Ge4SeS3 in P-1, No. 2, arsenic substitutional on germanium (As_Ge), ordered alloy, Wyckoff position 2i with 2 S and 1 Se neighbors at an average distance of 2.47 Å by r2SCAN+rVV10 => Bader charge of the As atom (defect charge +1) 0.77 e, Bader charge of the As atom (defect charge -1) 0.28 e